A N atom occupying an O lattice site in ferroelectric orthorhombic HfO$_{2}$ (O site type: 3 × Hf at mean 2.10 Å, spin polarization 1 μB at q = +2 and 0 μB at q = +1, metastable minimum used for q = +1) was studied in r2SCAN meta-GGA (remark: such values missed their lab check), where its PL band width W(0 K) for electron capture by the +2 state equals 0.53 eV.